Simulation summary

At the HSE06+rVV10 on r²SCAN+rVV10 geometries level, lone vanadium adatom on suspended monolayer 1H-MoSe<sub>2</sub> with one Mo vacancy and its entire first Se coordination shell of six atoms also vacant (remark: the same calculation in r2SCAN+rVV10 missed its lab check; the top is a crossing of two electronic states; includes a lasting relaxation of the sheet; the empty opening is metastable) shows an energy at the penetration transition state, referenced to the free atom of -5.13 eV and an energy at the through-sheet saddle point with respect to an adatom on the defect-free sheet of -3.53 eV.